Simulation summary

Task: estimate the GAM result for the (100) face of GaInNSb (Pmn2_1) (5.7-Å-thick slab).
Answer: ionization potential 4.84 eV

Task: estimate the HSEsol result for the (100) face of SrRbSb (P4/nmm) (5.6-Å-thick slab).
Answer: ionization potential 2.68 eV

Q: What does DFT (PBEsol) give for the (110) face of Ga2CuAsSe2 (Cmc2_1) (11.9-Å-thick slab)?
A: The ionization potential is 4.74 eV.

Q: What does hybrid DFT (HSE06) give for the (100) face of ZrCuNaTe3 (Pnma) (22.1-Å-thick slab)?
A: The ionization potential is 3.95 eV.

Q: What does DFT (r2SCAN) give for the (101) face of CdSe (P4_2/mnm) (11.2-Å-thick slab)?
A: The ionization potential is 6.02 eV.
Experiment gives CdSe (wurtzite, P63mc) an ionisation energy of 6.62 eV (photothreshold).

Task: estimate the N12 result for the (010) face of Na2CN2 (C2/m) (4.9-Å-thick slab).
Answer: ionization potential 4.03 eV

Task: estimate the r2SCAN+rVV10 result for the (100) surface of NaLiTe (P4/nmm) (13.4 Å film).
Answer: ionization potential 4.74 eV

Task: estimate the r2SCAN+rVV10 result for the (010) face of V2NiO6 (Amm2) (10.7-Å-thick slab).
Answer: ionization potential 7.54 eV

Q: What does HSE03 give for the (11-20) face of LiCsTeCl6 (P312) (9.9-Å-thick slab)?
A: The ionization potential is 6.95 eV.

Q: What does DFT-LDA give for a 2D slab of Sn4GeSSe9 (Cm) (number of layers: 1) (remark: doubtful)?
A: The ionization potential is 6.10 eV.

Q: What does DFT (r2SCAN) give for the (101) face of Co2CsS2 (I4/mmm) (7.1-Å-thick slab)?
A: The ionization potential is 3.97 eV.

Task: estimate the LAK result for the (100) face of AlBN2 (P-4m2) (12.6-Å-thick slab).
Answer: ionization potential 5.81 eV

Task: estimate the DFT-LDA result for the (100) face of MgK2H3F (Immm) (9.9-Å-thick slab).
Answer: ionization potential 4.09 eV

Q: What does DFT (r2SCAN) give for the (010) face of CuBSSe (Cc) (10.8-Å-thick slab)?
A: The ionization potential is 5.34 eV.

Task: estimate the DFT (PBEsol) result for the (10-10) face of ZrTl2F6 (P-3m1) (15.8-Å-thick slab).
Answer: ionization potential 7.19 eV

Task: estimate the HSE12s+SOC result for the (100) surface of Ca2MgAsSb (Cmc21) (6.6 Å film).
Answer: ionization potential 4.06 eV

Task: estimate the DFT (r2SCAN) result for the (001) face of PdCs2H2 (Pnnm) (16.3-Å-thick slab).
Answer: ionization potential 2.90 eV

Task: estimate the MS0 result for a 2D slab of PoBiBr (P3m1) (2 monolayers) (remark: doubtful).
Answer: ionization potential 4.24 eV

Q: What does DFT-LDA give for the (010) face of Rb2HOCl (P2_1/m) (6.6-Å-thick slab)?
A: The ionization potential is 4.14 eV.

Q: What does DFT (r2SCAN) give for the (10-11) face of Mg2SrAs2 (P-3m1) (16.9-Å-thick slab)?
A: The ionization potential is 3.94 eV.

Task: estimate the DFT (PBEsol) result for the (100) face of SnRaLi2Se4 (I-42m) (10.7-Å-thick slab).
Answer: ionization potential 5.91 eV

Task: estimate the DFT (PBEsol) result for the (11-20) face of TiCdInCl6 (P312) (6.6-Å-thick slab).
Answer: ionization potential 4.51 eV

Task: estimate the HLE17 result for a 2D slab of MoSnPtS6 (P312) (number of layers: 1) (remark: doubtful: the cells may differ in a second way, such as a distortion that only some of them made, so their differences needn't come from the stated change).
Answer: ionization potential 7.39 eV

Task: estimate the rVV10 result for a sheet of BiSbSe2Te (P21/m) (2 layers).
Answer: ionization potential 5.53 eV